NbRh4Al in F-43m was studied in RPA@r2SCAN, where its E$_{form}$ equals -0.22 eV per atom.

Within RPA@r2SCAN, tetragonal Mn$_4$W$_2$GeSi in P4/mmm, tetragonal (remark: doubtful: it includes the strain energy of another functional's geometry) is found to have an E$_{form}$ of -0.09 eV per atom.

Within r2SCAN+rVV10, TaSi2 in Cmcm is found to have an average DOS within approximately ±0.2 eV of the Fermi level of 0.368 states/eV per atom.

Within LDA, SiBr4 in I-43m (at 1 GPa) is found to have a conduction-band effective mass of 1.04 m_e.

tetragonal Ni$_4$Co$_3$ in I4/mmm, tetragonal (+1.6% uniaxial strain along [001]) was studied in MEAM (force field), where its total energy per atom referenced to zero strain equals 1.475 meV atom⁻¹ and its applied uniaxial stress (σ > 0 for tension) equals 2.700 GPa.

Within r2SCAN+rVV10, trigonal W$_2$MoSe$_4$Te$_2$ in P3m1, trigonal is found to have a mean atomic volume of 22.9 Å³ per atom.

cubic Al$_2$La$_6$NO in Fm$\bar{3}$m, cubic (-1% biaxial strain in the (110) plane) was studied in r2SCAN (remark: doubtful), where its average DOS within approximately ±0.2 eV of the Fermi level equals 0.402 states/eV per atom.

Within HSEsol, MnRh5Cu2 in I4/mmm (+1.6% biaxial strain in the (100) plane, other dimensions held) is found to have an average DOS within approximately ±0.2 eV of the Fermi level of 0.671 states/eV per atom, a spin polarization ratio near the Fermi energy of 28.41 % and a maximum spin magnetic moment on a single atom of 4.236 μ_B.

orthorhombic PtSr$_2$O$_4$ in Cmmm, orthorhombic was studied in r2SCAN, where its mean atomic volume equals 16.9 Å³ per atom.

cubic PdFr$_2$F$_6$ in Fm$\bar{3}$m, cubic was studied in mBJ, where its calculated band gap equals 4.01 eV.

cubic CuTa in Pm$\bar{3}$m, cubic was studied in RPA@r2SCAN, where its E$_{form}$ equals 0.20 eV per atom.

Within HSE06, rhombohedral CuLuO$_2$ in R$\bar{3}$m, rhombohedral (-1.6% uniaxial strain along [1-100]) is found to have a unit-cell edge length a of 3.413 Å, a c of 17.25 Å, a D$_{calc}$ of 7.667 g/cm^3, an avg. NN distance r$_{NN}$ of 1.930 Å, a shortest bond length from Cu to its first coordination sphere of 1.830 Å and a longest Cu bond length in the first coordination shell of 1.830 Å.

orthorhombic copper(II) metasilicate in Pmma, orthorhombic (-2.4% biaxial strain in the (001) plane) was studied in AM05+SOC (remark: not the ground state), where its maximum spin magnetic moment on a single atom equals 0.623 μ_B and its max. abs. orbital moment on a single atom equals 0.063 μ_B.

MgCo2BiO6 in R3 (at 12 GPa) was studied in r2SCAN, where its unit-cell edge length a equals 5.115 Å, its c equals 12.58 Å, its D$_{calc}$ equals 7.815 g/cm^3, its avg. NN distance r$_{NN}$ equals 1.917 Å, its shortest bond length from Bi to its first coordination sphere equals 2.167 Å and its longest Bi bond length in the first coordination shell equals 2.331 Å.

monoclinic WMg$_3$N$_4$ in C2/m, monoclinic (+0.5% biaxial strain in the (001) plane) was studied in RS-DDH, where its calculated smallest direct gap equals 4.099 eV.

monoclinic C$_2$H$_4$As$_4$ in Cc, monoclinic was studied in PBEsol+D3 (remark: doubtful: it includes the strain energy of another functional's geometry), where its E$_{form}$ equals 0.13 eV per atom.